Calculated properties

Cu2HgSiSe2S2 (space group C2), temperature: 600, carriers: electrons, doping: 19
functional: r2SCAN meta-GGA
best-to-worst-axis S²σ ratio at 600 K from AMSET, at the electron concentration that maximizes the best-axis S²σ: 1.8
maximum figure of merit zT under electron doping at 600 K using an assumed lattice thermal conductivity: 0.20
electron deformation potential: 5.4 eV
AMSET input high-frequency relative permittivity: 9.6
AMSET input static dielectric constant ε0: 14.6

chalcopyrite ZnSiAs2
functional: AMSET without the carriers' screening of phonons (r²SCAN's bands fitted to HSE06's, with spin-orbit coupling)
best-to-worst-axis S²σ ratio at 600 K from AMSET, at the electron concentration that maximizes the best-axis S²σ: 1.2
maximum n-type power factor along the best axis at 600 K (AMSET): 85.1 μW/(cm K²)
electrical conductivity at an electron concentration of 10¹⁹ cm⁻³ and 600 K (AMSET): 190 S/cm
electron drift mobility μ computed using AMSET at a carrier density of 10¹⁹ cm⁻³ and 600 K: 119 cm²/(V s)

Sr2Bi2Te5 (space group P-3m1), temperature: 600, carriers: electrons, doping: 19
functional: r2SCAN meta-GGA
best-to-worst-axis S²σ ratio at 600 K from AMSET, at the electron concentration that maximizes the best-axis S²σ: 5.8
maximum figure of merit zT under electron doping at 600 K using an assumed lattice thermal conductivity: 0.11
electron deformation potential: 3.2 eV
AMSET input high-frequency relative permittivity: 11.8

BiIrS (space group P213), temperature: 600, carriers: electrons, doping: 19
functional: r2SCAN meta-GGA
best-to-worst-axis S²σ ratio at 600 K from AMSET, at the electron concentration that maximizes the best-axis S²σ: 1.0
maximum figure of merit zT under electron doping at 600 K using an assumed lattice thermal conductivity: 1.59
electron deformation potential: 4.5 eV
AMSET input high-frequency relative permittivity: 19.2

CaIn2P2 (space group P63/mmc), temperature: 600, carriers: electrons, doping: 19
functional: r2SCAN meta-GGA
best-to-worst-axis S²σ ratio at 600 K from AMSET, at the electron concentration that maximizes the best-axis S²σ: 4.5
maximum figure of merit zT under electron doping at 600 K using an assumed lattice thermal conductivity: 0.70
electron deformation potential: 3.0 eV
AMSET input high-frequency relative permittivity: 10.1

chalcopyrite LiGaTe2 (space group I-42d), temperature: 600, carriers: electrons, doping: 19
functional: r2SCAN meta-GGA
best-to-worst-axis S²σ ratio at 600 K from AMSET, at the electron concentration that maximizes the best-axis S²σ: 1.6
maximum figure of merit zT under electron doping at 600 K using an assumed lattice thermal conductivity: 0.58
electron deformation potential: 1.1 eV
AMSET input high-frequency relative permittivity: 6.6
AMSET input static dielectric constant ε0: 9.1
ħω_po: 27 meV

AlSe (space group P63/mmc), temperature: 600, carriers: electrons, doping: 19
functional: r2SCAN meta-GGA
best-to-worst-axis S²σ ratio at 600 K from AMSET, at the electron concentration that maximizes the best-axis S²σ: 1.2
maximum figure of merit zT under electron doping at 600 K using an assumed lattice thermal conductivity: 0.86
electron deformation potential: 2.9 eV
AMSET input high-frequency relative permittivity: 5.9

LaRhTeO6 (space group P-31c), temperature: 600, carriers: electrons, doping: 19
functional: r2SCAN meta-GGA
best-to-worst-axis S²σ ratio at 600 K from AMSET, at the electron concentration that maximizes the best-axis S²σ: 4.1
maximum figure of merit zT under electron doping at 600 K using an assumed lattice thermal conductivity: 0.11
electron deformation potential: 4.3 eV
AMSET input high-frequency relative permittivity: 4.6

BiCuTe2 (space group Pnma), temperature: 600, carriers: electrons, doping: 19
functional: r2SCAN meta-GGA
best-to-worst-axis S²σ ratio at 600 K from AMSET, at the electron concentration that maximizes the best-axis S²σ: 7.8
maximum figure of merit zT under electron doping at 600 K using an assumed lattice thermal conductivity: 0.78
electron deformation potential: 1.5 eV
AMSET input high-frequency relative permittivity: 19.5

Ca5In2Sb6 (space group Pbam), temperature: 600, carriers: electrons, doping: 19
functional: r2SCAN meta-GGA
best-to-worst-axis S²σ ratio at 600 K from AMSET, at the electron concentration that maximizes the best-axis S²σ: 6.0
maximum figure of merit zT under electron doping at 600 K using an assumed lattice thermal conductivity: 0.47
electron deformation potential: 2.0 eV
AMSET input high-frequency relative permittivity: 12.9

ScRhTe (space group F-43m), temperature: 600, carriers: electrons, doping: 19
functional: r2SCAN meta-GGA
best-to-worst-axis S²σ ratio at 600 K from AMSET, at the electron concentration that maximizes the best-axis S²σ: 1.0
maximum figure of merit zT under electron doping at 600 K using an assumed lattice thermal conductivity: 1.85
electron deformation potential: 2.1 eV
AMSET input high-frequency relative permittivity: 15.1
AMSET input static dielectric constant ε0: 20.3
ħω_po: 29 meV

cinnabar-type HgSe, temperature: 600, carriers: electrons, doping: 19
functional: r2SCAN meta-GGA
best-to-worst-axis S²σ ratio at 600 K from AMSET, at the electron concentration that maximizes the best-axis S²σ: 1.3
maximum figure of merit zT under electron doping at 600 K using an assumed lattice thermal conductivity: 0.31
electron deformation potential: 1.7 eV
AMSET input high-frequency relative permittivity: 10.1